{"compound": "La4Pt3Ag", "space_group": "Pmm2", "method": "r²SCAN", "elastic stiffness constant C44 [GPa]": 28.9, "elastic stiffness constant C55 [GPa]": 11.6, "elastic stiffness constant C66 [GPa]": 24.6}
{"compound": "tetragonal Al₂Co₂Mn₂NiRh", "space_group": "P4̄m2, no. 115", "method": "r²SCAN", "elastic stiffness constant C11 [GPa]": 344, "elastic stiffness constant C12 [GPa]": 56.2, "elastic stiffness constant C13 [GPa]": 142, "elastic stiffness constant C33 [GPa]": 261, "elastic stiffness constant C44 [GPa]": 145, "elastic stiffness constant C66 [GPa]": 64.8}
{"compound": "tetragonal AlGe₃Ru₄", "space_group": "P4/mmm, no. 123", "method": "r²SCAN", "elastic stiffness constant C11 [GPa]": 434, "elastic stiffness constant C12 [GPa]": 130, "elastic stiffness constant C13 [GPa]": 130, "elastic stiffness constant C33 [GPa]": 429, "elastic stiffness constant C44 [GPa]": 25.8, "elastic stiffness constant C66 [GPa]": 64.2}
{"compound": "monoclinic Au₈In₃Sn", "space_group": "Cm, no. 8", "method": "r²SCAN", "elastic stiffness constant C46 [GPa]": 1.0}
{"compound": "tetragonal AgCa₂FeO₃Se", "space_group": "P4/nmm, no. 129", "method": "r²SCAN", "elastic stiffness constant C11 [GPa]": 161, "elastic stiffness constant C12 [GPa]": 97.0, "elastic stiffness constant C13 [GPa]": 58.7, "elastic stiffness constant C33 [GPa]": 141, "elastic stiffness constant C44 [GPa]": 44.3, "elastic stiffness constant C66 [GPa]": 74.7}
{"compound": "orthorhombic In₂MnPd₅", "space_group": "Fmmm, no. 69", "method": "r²SCAN", "elastic stiffness constant C44 [GPa]": 71.5, "elastic stiffness constant C55 [GPa]": 44.8, "elastic stiffness constant C66 [GPa]": 80.8}
{"compound": "tetragonal Se₄SiZn₂", "space_group": "I4̄2m, no. 121", "method": "r²SCAN", "elastic stiffness constant C11 [GPa]": 66.4, "elastic stiffness constant C12 [GPa]": 22.1, "elastic stiffness constant C13 [GPa]": 37.2, "elastic stiffness constant C33 [GPa]": 63.8, "elastic stiffness constant C44 [GPa]": 38.2, "elastic stiffness constant C66 [GPa]": 27.1}
{"compound": "BaFe2F8", "space_group": "C2", "method": "r2SCAN+U", "elastic stiffness constant C11 [GPa]": 104, "elastic stiffness constant C12 [GPa]": 45.6, "elastic stiffness constant C13 [GPa]": 40.8, "elastic stiffness constant C22 [GPa]": 99.8, "elastic stiffness constant C23 [GPa]": 45.3, "elastic stiffness constant C33 [GPa]": 114}
{"compound": "monoclinic AgO₅Se₂", "space_group": "C2/c, no. 15", "method": "r2SCAN+rVV10", "elastic stiffness constant C44 [GPa]": 13.7, "elastic stiffness constant C55 [GPa]": 15.1, "elastic stiffness constant C66 [GPa]": 17.8, "elastic stiffness constant C15 [GPa]": 4.4, "elastic stiffness constant C25 [GPa]": -7.9, "elastic stiffness constant C35 [GPa]": 0.4}
{"compound": "orthorhombic Ge₃Se₂Te", "space_group": "Cmc2₁, no. 36", "method": "r2SCAN+rVV10", "remark": "elastically unstable", "elastic stiffness constant C44 [GPa]": -2.5, "elastic stiffness constant C55 [GPa]": 12.5, "elastic stiffness constant C66 [GPa]": -4.9}
{"compound": "triclinic La₂MgMoO₆", "space_group": "P1̄, no. 2", "method": "r2SCAN+U", "elastic stiffness constant C24 [GPa]": 26.1, "elastic stiffness constant C25 [GPa]": 2.3, "elastic stiffness constant C26 [GPa]": 14.0, "elastic stiffness constant C34 [GPa]": 4.0, "elastic stiffness constant C35 [GPa]": 31.1, "elastic stiffness constant C36 [GPa]": 12.5}
{"compound": "Hf4Cu2S", "space_group": "C2/m", "method": "r²SCAN", "elastic stiffness constant C46 [GPa]": 11.6}
{"compound": "Yb2In", "space_group": "Pnma", "method": "r²SCAN", "elastic stiffness constant C44 [GPa]": 28.1, "elastic stiffness constant C55 [GPa]": 15.5, "elastic stiffness constant C66 [GPa]": 21.4}
{"compound": "triclinic MnC₁₀O₂N₈H₈", "space_group": "P1̄, no. 2", "method": "r2SCAN+rVV10", "elastic stiffness constant C24 [GPa]": -1.7, "elastic stiffness constant C25 [GPa]": 4.4, "elastic stiffness constant C26 [GPa]": -0.4, "elastic stiffness constant C34 [GPa]": 7.2, "elastic stiffness constant C35 [GPa]": 6.8, "elastic stiffness constant C36 [GPa]": -5.6}
{"compound": "BaSrNiCu", "space_group": "R3m", "method": "r2SCAN+rVV10", "elastic stiffness constant C11 [GPa]": 55.4, "elastic stiffness constant C12 [GPa]": 21.3, "elastic stiffness constant C13 [GPa]": 9.0, "elastic stiffness constant C33 [GPa]": 34.0, "elastic stiffness constant C44 [GPa]": 3.5, "elastic stiffness constant C14 [GPa]": 1.5}
{"compound": "tetragonal Al₄Ca₂CuGa₃", "space_group": "P4̄m2, no. 115", "method": "r²SCAN", "elastic stiffness constant C11 [GPa]": 113, "elastic stiffness constant C12 [GPa]": 49.4, "elastic stiffness constant C13 [GPa]": 37.3, "elastic stiffness constant C33 [GPa]": 152, "elastic stiffness constant C44 [GPa]": 36.1, "elastic stiffness constant C66 [GPa]": 36.6}